1. HfTeSe (P3m1), temperature: 300, bands: hse06, doping: 20: Boltzmann transport at a constant relaxation time (r2SCAN's bands fitted to HSE06's, with spin-orbit coupling) thermopower at room temperature for electron doping of 10²⁰ cm⁻³ within the constant scattering time approximation -194 μV/K, electron m*$_{cond}$ at n = 10²⁰ cm⁻³ and 300 K 0.47 m_e, Fermi surface complexity factor at room temperature for an electron concentration of 10²⁰ cm⁻³ 8.6, doping-optimized n-type power factor at room temperature for a 10 fs scattering time 27.3 μW/(cm K²), peak thermoelectric power factor (PF) for electrons along the most favorable axis at room temperature with a constant relaxation time of 10 fs 40.6 μW/(cm K²), n-type power factor anisotropy at room temperature (best-axis peak over worst-axis value at the same doping) 25.0
2. c-Zr$_{3}$N$_{4}$, temperature: 300, doping: 20: a constant relaxation time in r2SCAN with spin-orbit coupling thermopower at room temperature for electron doping of 10²⁰ cm⁻³ within the constant scattering time approximation -88 μV/K, p-type Seebeck coefficient S (CRTA, p = 10²⁰ cm⁻³, T = 300 K) 160 μV/K